DD-RSH-CAM predicts that Pt on B's site in Al7BN8 (Cm) (an ordered alloy) has a nearest-neighbor Pt-N distance (charge state 0) of 2.07 angstrom, a Δr(Pt) from the lattice site, q = 0 of 0.34 angstrom, a nearest-neighbor Pt-N distance (charge state -1) of 2.08 angstrom, a Δr(Pt) from the lattice site, q = -1 of 0.38 angstrom, a nearest-neighbor Pt-N distance (charge state -2) of 2.19 angstrom and a Δr(Pt) from the lattice site, q = -2 of 0.38 angstrom.

r2SCAN gives the Pt_C defect in Si₂CN₄ (Aea2) a nearest-neighbor Pt-N distance (charge state -2) of 1.79 angstrom, a Δr(Pt) from the lattice site, q = -2 of 0.57 angstrom, a nearest-neighbor Pt-N distance (charge state -3) of 1.96 angstrom, a Δr(Pt) from the lattice site, q = -3 of 0.78 angstrom, a nearest-neighbor Pt-N distance (charge state -4) of 2.01 angstrom and a Δr(Pt) from the lattice site, q = -4 of 1.21 angstrom.

r2SCAN predicts that the Pt_Y defect in YAl₃N₄ (Cm) (alloy with an ordered atomic arrangement) has a nearest-neighbor Pt-N distance (charge state -1) of 1.97 angstrom, a Δr(Pt) from the lattice site, q = -1 of 0.63 angstrom, a nearest-neighbor Pt-N distance (charge state -2) of 2.03 angstrom and a Δr(Pt) from the lattice site, q = -2 of 0.65 angstrom.